{"formula": "tetragonal TlPrMo₂O₈", "sg": "P4/nnc", "case": "(2 0 1) facet, top layer O (out of Mo₂O₂), then O, a half-occupied layer of Mo₂O₂, O, TlPrO₂, O, O, Mo₂O (out of Mo₂O₂) and O", "xc": "DFT (r2SCAN)", "remark": "4f levels left out", "tensile surface stress averaged over directions [N/m]": 0.9}
{"formula": "tetragonal HfAu₂", "sg": "I4/mmm", "case": "(0 0 1) facet, top layer Au, then Hf", "xc": "DFT (r2SCAN)", "surface energy [J/m²]": 1.68}
{"formula": "monoclinic CuMnInTe₃", "sg": "Cm", "case": "(0 1 0) facet, top layer CuMnInTe₃, then CuMnInTe₃", "xc": "r2SCAN+rVV10", "tensile surface stress averaged over directions [N/m]": 0.4}
{"formula": "tetragonal Ba₂TiSi₂O₈", "sg": "P4bm", "case": "oxygen self-interstitial", "xc": "hybrid DFT (HSE06)", "transition level above valence band (+2/0) [eV]": 1.58, "transition level below conduction band (+2/0) [eV]": 4.27, "transition level above valence band (0/-2) [eV]": 3.45, "transition level below conduction band (0/-2) [eV]": 2.40}